Calculations on the (100) surface of Ba2Sr3Pd (Immm) (6.6 Å film) with r2SCAN+SOC yield a work function of 2.46 eV. With r2SCAN, we obtain for TiRu<sub>6</sub>Al<sub>5</sub> intermetallic (I4/mmm) a lattice constant a of 4.245 Å and a lattice constant c of 17.93 Å. Calculations on Zr<sub>6</sub>CN<sub>2</sub> (P-31m) with PBEsol yield a volume of 16.2 Å³/atom. With r2SCAN, we obtain for Fe substituting for Cu (next to 7 Cu, 2 Ni and 3 Zn) in NiCu7Zn4 (P-1) (1 in 14) a lattice constant a of 4.477 Å, a lattice constant b of 5.114 Å, a lattice constant c of 6.790 Å, a mean distance from the doped site to its 12 nearest neighbours of 2.564 Å and a change in volume per atom of 0.431 %. With LDA, we obtain for a substitutional Bi impurity at the Po site in Cs<sub>2</sub>PoI<sub>6</sub> (Fm-3m) (sublattice concentration 1/4) (remark: doubtful) a net spin moment of the cell of 0.000 μB and a largest spin moment on one atom of 0.000 μB. With HSE06, we obtain for the scandium sulfide Sc<sub>4</sub>S (R-3m) a density of states within about 0.2 eV of the Fermi level of 0.968 states/eV per atom. With r2SCAN, we obtain for a substitutional Sc impurity at the Zr site in silver iron zirconium fluoride AgFeZr<sub>2</sub>F<sub>11</sub> (C2/m) (sublattice concentration 1/4) a lattice constant a of 9.077 Å, a lattice constant b of 6.871 Å, a lattice constant c of 7.613 Å, a mean distance from the doped site to its 7 nearest neighbours of 2.088 Å and a change in volume per atom of -4.215 %. With PBEsol, we obtain for La<sub>2</sub>NiAu<sub>2</sub> intermetallic (C2/m) a formation energy of -0.64 eV/atom. With LDA, we obtain for a two-dimensional (2D) nanosheet of RhTeBr (P3m1) (2 layers thick) (remark: doubtful) an ionization energy of 4.64 eV. Calculations on a neutral Fe-site vacancy (next to 3 Fe and 9 Pt) in Fe<sub>3</sub>Pt<sub>13</sub> intermetallic (Amm2) (simulation box of 32 atoms) with PBEsol yield a mean outward shift of the defect site's first shell of neighbours of -0.018 Å and a largest shift of a host atom of 0.061 Å. With HSE06, we obtain for a substitutional Ge impurity at the Si site (4-fold site) in iridium nickel silicide IrNiSi<sub>4</sub> (R-3m) (sublattice concentration 1/16) a density of states within about 0.4 eV of the Fermi level of 0.190 states/eV per atom. Calculations on IrCo<sub>4</sub>Ag<sub>3</sub> intermetallic (P3m1) with PBEsol yield a density of states within about 0.2 eV of the Fermi level of 0.756 states/eV per atom, a spin polarisation near the Fermi level of -28.95 %, a shear modulus (Hill average) of 64.46 GPa, a Young's modulus (Hill average) of 173.5 GPa, an elastic constant C11 of 328.9 GPa and an elastic constant C12 of 158.1 GPa. Calculations on the (10-11) surface of YAlSi2 (P-3m1) (6.7 Å film) with r2SCAN yield a work function of 4.32 eV. With HSE06, we obtain for the (11-20) surface of cesium potassium mercury antimonide Cs<sub>2</sub>K<sub>2</sub>HgSb<sub>2</sub> (R-3m) (t<sub>film</sub> = 9.1 Å) a theoretical smallest direct gap of 0.929 eV. Calculations on Co2Ni3Cu2 (Cm) with BLYP yield a net magnetic moment of 0.66 μB/atom. Calculations on the (100) surface of ordered Zr<sub>0.5</sub>Ti<sub>0.5</sub>Si (Pmn2<sub>1</sub>) (t<sub>film</sub> = 7.4 Å) with LDA (remark: doubtful: it includes the strain energy of another functional's geometry) yield a surface energy of 2.20 J/m2. Calculations on Y substituting for La in La2Ru2CGe2 (C2/m) (1 in 8) with PET-MAD-S 1.6 (machine-learned potential) yield a substitution energy of 0.01 eV. Calculations on Zr substituting for V (next to 8 Ni and 4 V) in V3Ni5 (Pbam) (1 in 12) with BEEF-vdW yield a density of states within about 0.4 eV of the Fermi level of 1.105 states/eV per atom. Calculations on RbLi2InCl6(11-20) surface (R-3) (film thickness 6.4 Å) with r2SCAN yield an ionization energy of 7.46 eV. Calculations on K2CdSbH (P21/m) with HSE06 yield a lattice constant a of 7.519 Å, a lattice constant b of 4.822 Å, a lattice constant c of 8.491 Å, a density of 3.545 g/cm³, a mean distance to the nearest neighbour of 2.570 Å and a β of the conventional cell of 107.5 °. Calculations on a neutral Sc vacancy (site 2 of 2) in MgSc3Pd12 (P4/mmm) (32-atom cell) with r2SCAN yield a density of states within about 0.4 eV of the Fermi level of 0.764 states/eV per atom. Calculations on Hf3SnO8 (P2) with OFR2 (remark: doubtful) yield a hole mass (harmonic mean over directions) of 2.273 m_e. Calculations on the (101) surface of Hf2Rh2Au (P4/mbm) (10.3 Å film) with HSE12 (remark: doubtful: it includes the strain energy of another functional's geometry) yield a surface energy of 1.89 J/m2. Calculations on a neutral Hf-on-Y antisite defect in yttrium hafnium nitride YHf<sub>2</sub>N<sub>3</sub> (Immm) (pure-element reservoirs, 30-atom supercell) with PET-OMat-S (machine-learned potential) yield a formation energy of 0.08 eV. Calculations on a neutral Sn vacancy (site 1 of 2) in Mg3Sn2ZnO6 (Pm) (24-atom cell) with GW (G0W0 from PBE) yield a theoretical gap between filled and empty levels of 1.610 eV. Calculations on a substitutional Pb impurity at the Ga site (6-fold site) in KGa<sub>3</sub> intermetallic (F222) (sublattice concentration 1/18) with LDA yield a theoretical gap between filled and empty levels of 0.000 eV. With HSE06, we obtain for a substitutional Si impurity at the Ga site in Ti<sub>3</sub>Zn<sub>2</sub>Ga intermetallic (C2/m) (sublattice concentration 1/6) a substitution energy of -0.41 eV. With MEAM (force field), we obtain for the (001) surface of CoPt<sub>2</sub> intermetallic (I4<sub>1</sub>/amd) (t<sub>film</sub> = 5.7 Å) a surface energy of 2.26 J/m2. Calculations on the (010) surface of potassium hexafluoroarsenate(V) (KAsF<sub>6</sub>) (C2/m) (t<sub>film</sub> = 11.5 Å) with HISS yield an ionization energy of 12.23 eV. With HSE06, we obtain for a neutral Pt-on-Zr antisite defect in zirconium platinum silicide Zr<sub>4</sub>PtSi (P4/mcc) (pure-element reservoirs, 24-atom supercell) (remark: doubtful: it includes the strain energy of another functional's geometry) a formation energy of -0.55 eV. Calculations on the (11-20) surface of calcium zirconium nickel antimonide CaZrNi<sub>2</sub>Sb<sub>2</sub> (R3m) (t<sub>film</sub> = 8.7 Å) with r2SCAN yield an electron affinity of 3.52 eV. Calculations on N substituting for C (site 2 of 2) in Si4C3Ge (Pmm2) (8.33% N) with LAK (remark: doubtful: the cells may differ in a second way, such as a distortion that only some of them made, so their differences needn't come from the stated change) yield a density of states within about 0.4 eV of the Fermi level of 0.080 states/eV per atom.